Calculated properties

compound  symmetry  theory  result  experimental value
AuK$_{2}$Br$_{2}$Cl$_{2}$  Fmmm  r2SCAN+rVV10 shifted to the HSE06 gap  refractive index n$_{a}$ at 589 nm 1.67; refractive index along the b axis at 589 nm 1.50; index of refraction for c-polarized light (589 nm) 1.09  -
Na2Te2O5  C2/c  r2SCAN shifted to the HSE06 gap  refractive index along the b axis at 589 nm 1.92; refractive index n for 589 nm light polarised at 16° to the c axis 1.95; index of refraction at 28° to the a-axis for a wavelength of 589 nm 2.10  -
C$_{10}$H$_{20}$O$_{2}$Si  P-1  r2SCAN+rVV10 shifted to the HSE06 gap  refractive index n for 589 nm light polarised at 25° to the c axis 1.61; index of refraction at 32° to the a-axis for a wavelength of 589 nm 1.62; principal refractive index at 589 nm (29° from b) 1.63  -
BeCaAsF  P4/nmm  r2SCAN shifted to the HSE06 gap  refractive index perpendicular to the c axis at 589 nm 2.89; index of refraction for c-polarized light (589 nm) 2.55  -
Ba2TaO5  Pnma  r2SCAN shifted to the HSE06 gap  refractive index n$_{a}$ at 589 nm 2.06; refractive index along the b axis at 589 nm 2.49; index of refraction for c-polarized light (589 nm) 2.66  -
Na2Ag2NpTe4  C2/m  r2SCAN+rVV10 shifted to the HSE06 gap  index of refraction at 18° to the a-axis for a wavelength of 589 nm 2.65; refractive index at 589 nm nearly normal to the ac plane 2.83; refractive index n for 589 nm light polarised at 9° to the c axis 2.94  -
LaCaNaCl$_{6}$  P-31c  r2SCAN+rVV10 shifted to the HSE06 gap  refractive index perpendicular to the c axis at 589 nm 1.70; index of refraction for c-polarized light (589 nm) 1.67  -
FeB$_{12}$H$_{12}$  P-1  r2SCAN+rVV10 shifted to the HSE06 gap  index of refraction at 589 nm approximately perpendicular to the bc-plane 1.76; refractive index n for 589 nm light polarised at 10° to the c axis 1.76; refractive index along the b axis at 589 nm 1.96  -
C$_{16}$H$_{15}$NO$_{5}$S  P-1  r2SCAN+rVV10 shifted to the HSE06 gap  refractive index n for 589 nm light polarised at 40° to the c axis 1.69; index of refraction at 30° to the a-axis for a wavelength of 589 nm 1.83; principal refractive index at 589 nm (39° from b) 1.93  -
BiPd$_{2}$Sc$_{2}$Sb  Pm  r2SCAN shifted to the HSE06 gap  index of refraction at 38° to the a-axis for a wavelength of 589 nm 4.46; refractive index along the b axis at 589 nm 4.47; refractive index n for 589 nm light polarised at 18° to the c axis 4.47  -
cesium fluorosulfonate  P2$_{1}$/c  r2SCAN shifted to the HSE06 gap  index of refraction at 57° to the a-axis for a wavelength of 589 nm 1.51; refractive index along the b axis at 589 nm 1.53; refractive index n for 589 nm light polarised at 29° to the c axis 1.54  CsSO3F (phase not stated): refractive index 1.4755 (at 589 nm, in the basal plane)
RbDy2Cl7  Pnma  r2SCAN+rVV10 shifted to the HSE06 gap  refractive index n$_{a}$ at 589 nm 1.77; refractive index along the b axis at 589 nm 1.81; index of refraction for c-polarized light (589 nm) 1.80  -